DFT results

formula, space group, system, method, remark, electron work function [eV]
SrZn2Sn2, P21/m, "(100) surface, 9.4 Å film", HSE06, -, 3.8
Ni-Zn-Al compound Ni4ZnAl3, "P4/mmm, no. 123", "(110) face, 6.1 Å film", HSE12, -, 4.9
Mg4NbPd5, P4/mmm, "(110) surface, 8.3 Å film", PBEsol, -, 4.1
Pt-Au compound PtAu3, "Pmmm, no. 47", "(110) face, 7.0 Å film", r2SCAN, -, 5.4
TaMnGe, P-62m, "(10-10) surface, 16.7 Å film", HSE12s, doubtful, 4.3
Mg-Ru-Ir-Sn compound MgRuIrSn, "F-43m, no. 216", "(110) face, 8.9 Å film", r2SCAN, -, 4.5
Sr-Ni compound Sr2Ni3, -, "film with its surfaces parallel to the (100) planes, about 8 Å thick", SOGGA, -, 2.8
MgFe4Rh5, P4/mmm, "(110) surface, 8.4 Å film", HSE03, -, 4.5